LAK on r2SCAN geometries gives Hf-doped ZnO (P63mc, 2.08% of Zn sites substituted, 8.8×10²⁰ cm⁻³) (periodic array of neutral dopants, at the undoped r2SCAN lattice, no spin-orbit coupling) (remark: not checked against measurements) a dopant scattering potential for electrons (rms matrix element times cell volume, between states 0.60 Å⁻¹ apart and 1.05 eV from the band edge) of 22 eV Å³.
r2SCAN gives a Ga atom (bonded to 5 O; to 4 O without the defect; 3.80 Å from the defect) at interstitial H (charge -1; as H on metal; nearest metals Ga at 1.7 Å, Ga at 1.8 Å, Ga at 3.2 Å, Ga at 3.3 Å and Ga at 3.6 Å) in a-GaZnO (Ga:Zn = 2:1) (remark: not checked against measurements; a learned potential made the glass; usually not the lowest form at this charge; includes a lasting rearrangement of the glass; without the cell's charged background, about 0.2 eV higher per unit of positive charge; with the core hole its sign may differ) an initial-state Ga 1s binding-energy shift (relative to its element's mean in the defect-free film) of -0.42 eV and an initial-state Ga 1s binding-energy shift (relative to the same atom without the defect) of 0.10 eV.
PBEsol (partly with r2SCAN force constants) + T-matrix and Boltzmann transport gives a H_i center in β-silicon nitride (charge +1, no free-carrier scattering, 1e20 defects/cm³, averaged over directions) (remark: the same calculation in r2SCAN missed its lab check on dopants that give free carriers; the defect's scattering is probably a little low; this method makes the pure crystal's conductivity far too high; a defect's relative effect may be much too large) a reduction of the lattice thermal conductivity at 300 K of 14 %.
r2SCAN+rVV10 predicts that the Mo monomer on Cu(100) with a quarter of the first-layer atoms replaced by Ti (remark: not checked against measurements; the adatom is metastable, as it's lower once it enters or rearranges the surface; the added element's arrangement is assumed) has a hopping diffusion barrier in the easiest direction of 0.758 eV and a barrier for exchange with a surface atom of 0.252 eV.
PBEsol ΔSCF on r2SCAN+rVV10 geometries predicts that an O atom (in Cl3H2HfO3Sn; bonded to H, Sn and Hf) of the adsorbed product of the step Sn-O-H* + HfCl4 → Sn-O-HfCl3* + HCl (earlier: SnCl4 binds at O-H and loses Cl as HCl, then H2O replaces the grafted group's Cl with OH, releasing HCl (three times)) on α-cristobalite SiO2(101) with 4.9 single silanols per nm² (coverage 0.61 per nm²) (remark: not checked against measurements; the product may have lower forms) has a core-level O 1s binding-energy shift (relative to O bonded to 2 H in gaseous H2O) of -1.40 eV.
DD-PBE0 on HSE06 geometries gives a Ta_Hf center in m-hafnium oxide (charge -1, spin 1, about C1 symmetry, nucleus: Ta with 7 O at 2.10 to 2.26 Å, part of the defect and with the most spin) a net spin on the atom (in its Voronoi cell) of 1.259 electrons.
transition-state theory on PBE0-D3(BJ) gives the gas-phase reaction WF4 + SiH4 → WHF3 + SiH3F (remark: not checked against measurements; the products need a change of spin; oxidative addition wasn't searched) a log10 of the rate per molecule in s⁻¹ under 100 Pa of the co-reactant (200 °C) of -2.1, a log10 of the rate per molecule in s⁻¹ under 100 Pa of the co-reactant (300 °C) of -1.3 and a log10 of the rate per molecule in s⁻¹ under 100 Pa of the co-reactant (400 °C) of -0.6.
r2SCAN-D4/SMD//B3LYP-D4 predicts that the aqueous reaction between HF and Si(CH2SiH3)2(OH)-CH2SiH3 (a cluster analogue of SiC or SiCO) that breaks the Si–C linkage (3 further explicit waters, etchant at 1 mol/L, dissociative path) (remark: this method missed its lab check; no saddle was found, so a constrained structure stands in for it) has a Gibbs energy of the third transition state relative to the separated reactants (Si-F forms and 3 H transfers, 25 °C) of 116.7 kJ/mol.
harmonic transition-state theory on RPBE//rev-vdW-DF2 gives the decomposition of surface-bound RhI3 to surface-bound RhI2 and iodine adatom on Rh(111) a log10 of the forward rate constant in s⁻¹ (200 °C) of 10.4, a log10 of the forward rate constant in s⁻¹ (300 °C) of 10.8, a log10 of the forward rate constant in s⁻¹ (400 °C) of 11.0, a log10 of the backward rate constant in s⁻¹ (300 °C, per site at unit coverages) of 9.9 and a log10 of the reaction probability per collision from the gas (300 °C) of 0.0.
HSE06 predicts that polar orthorhombic (Pca21) Hf0.5Zr0.5O2 with Pb on 3.12% of the cation sites and compensating vacancies on 1.56% of the O sites (stress-free, one quasi-random Zr16Hf15PbO63 cell) (remark: not checked against measurements) has a computed band gap (counting any defect levels) of 4.3 eV.
ωB97M-V//r2SCAN+rVV10 predicts that the reaction O-H* + Ru(C6H6)(chd) → O-Ru(chd)(C6H6·H)* (Ru(C6H6)(chd) = (benzene)(1,3-cyclohexadiene)ruthenium) on amorphous Ta2O5 surface with an OH density of 4.7 nm⁻² (1.27 nm² cell) (remark: not checked against measurements; one patch of a glass that a learned potential made; the slab has a lower form) has a reaction energy (from the separated reactants to the adsorbed products, with the surface annealed) of -0.61 eV.
r2SCAN gives an O atom (bonded to 2 In and 2 Zn; 2.86 Å from the defect) at an O vacancy holding two H (charge 0; as two H on metals; the missing O was bonded to 1 In and 3 Zn; nearest metals Zn at 1.8 Å, In at 2.1 Å, Zn at 2.1 Å, Zn at 2.6 Å and Zn at 3.5 Å) in amorphous In-Ga-Zn oxide (In:Ga:Zn = 1:1:2) (remark: such values missed their lab check; a learned potential made the glass) a quadrupole coupling C_Q of ¹⁷O of -3.05 MHz and a field-gradient asymmetry η of 0.69.
r2SCAN with HSE06 band edges gives Y on Ba's site in tetragonal BaTiO3 [P4mm] (remark: the perfect host is probably unstable at 0 K; a further charge may be stable; this method missed its lab check) a highest stable charge of 1 e and a lowest stable charge of 0.00 e.
ωB97M-V with measured sublimation enthalpies and rev-vdW-DF2's formation energy of the solid predicts that the reaction MoOCl4(g) + 5/2 Si2H6(g) → MoSi2(s) + 2 SiCl2(g) + SiO(g) + 15/2 H2(g) (remark: this method missed its lab check) has a reaction enthalpy at 298 K of -2.48 eV.
a mean-field microkinetic model on optB88-vdW//rev-vdW-DF2 (worse than guessing on published processes) gives thermal ALD of TiSi2 on Si-terminated C54-TiSi2(111) from Ti(N(CH3)2)2Cl2, then SiH4, then H2 (doses: 10 Pa for 2 s then 100 Pa for 10 s then 100 Pa for 10 s, with 5 s purges) (remark: this model missed its lab check; growth from the precursor alone may be false; the model has no sink for the precursor's carbon, so any that stays limits growth; some by-products' volatility is assumed; saturation is unsure, as dense layers rebuild the surface; self-limited growth, with solid SiC favoured; the precursor alone deposits more if its residues can form a compound) a net Si growth per cycle (400 °C) of 0.37 atoms/nm² and a net Ti growth per cycle (400 °C) of 0.19 atoms/nm².
RPBE//rev-vdW-DF2 gives adsorbed IrF on Ir(111) (remark: the same calculation in rev-vdW-DF2 missed its lab check) a formation energy (against Ir(s), HF(g) and H2(g)) of 0.70 eV.
LDA predicts that Ruddlesden-Popper-type Sr2HfO4 ((001) film at -2% biaxial strain, space group Pbca, the ideal Ruddlesden-Popper cell's axes a ≤ b) (remark: the same calculation in PBEsol on the r2SCAN+rVV10 structure missed its lab check) has an optical permittivity along a of 4.12, an optical permittivity along b of 4.12 and an optical permittivity along c of 4.11.
LAK on r2SCAN geometries predicts that an In atom (bonded to 6 O at 2.06 to 2.58 Å) in amorphous In-Ga-Zn oxide (In:Ga:Zn = 3:1:2) (defect-free, quenched sample 7) (remark: such values missed their lab check, which had only other elements; a learned potential made the glass; the sign means little, as η is near 1) has a quadrupole coupling C_Q of ¹¹⁵In of 291 MHz.
r2SCAN+rVV10 gives one Kr atom in amorphous sp² network of BN (at one cell's lowest site, centred 3.13 Å from the nearest atom of the undisturbed glass, closest contact Kr to B 3.16 Å) (remark: not checked against measurements; the glass is a bond-switching model) a solution energy (from the free gas, negative if bound) of -0.27 eV and a zero-point correction to the solution energy of 0.01 eV.
ωB97X-D3(BJ) gives gaseous OsO2Cl2 (name: dichlorodioxoosmium) a Hirshfeld charge on the Os atom of 0.66 e, a Hirshfeld charge on each O atom of -0.22 e and a Hirshfeld charge on each Cl atom of -0.11 e.
r2SCAN gives a-HfO2/a-In3GaZn2O8 interface with a nearby oxygen vacancy (3.9 Å into the amorphous In3GaZn2O8 from interface 2, at a site bonded to 4 In) (remark: one site in one model; one charge is only metastable; the glass itself may hold the carrier; the defect moves or rebonds away from this site; not converged with the cell's size; a lower structure may be missing; the same calculation in HSE06 missed its lab check) a transition level above valence band of amorphous In3GaZn2O8 (+2/0) of 2.11 eV.
RPBE at r2SCAN's lattice predicts that C on O's site in alpha-Al2O3 [R-3c] (charge -1, C2 symmetry, local vibrational mode: the 2nd highest of 2) (remark: its lab check passed, but had no case like this; may lie within the host's longitudinal optical band) has a harmonic wavenumber of 882 cm-1.
r2SCAN+rVV10 predicts that the reaction Fe(PMe3)2* + 2 Cl* → Fe vacancy + FeCl2(PMe3)2(g) at a top Fe atom (originally bonded to 5 Cl) on FeCl2(10-14) (1.50 nm² cell) (remark: not checked against measurements; includes a rearrangement of the surface; the vacancy's form may be peculiar to r2SCAN+rVV10) has a desorption energy of the etch product of 1.71 eV.
HSE06 gives C on O's site in bixbyite In2O3 [Ia-3] a distance from the C atom to its nearest neighbour, O (charge +4) of 1.30 Å, a displacement of the C atom from the lattice site (charge +4) of 2.05 Å, a distance from the C atom to its nearest neighbour, O (charge +3) of 1.37 Å, a displacement of the C atom from the lattice site (charge +3) of 1.49 Å, a distance from the C atom to its nearest neighbour, O (charge +2) of 1.32 Å and a displacement of the C atom from the lattice site (charge +2) of 0.96 Å.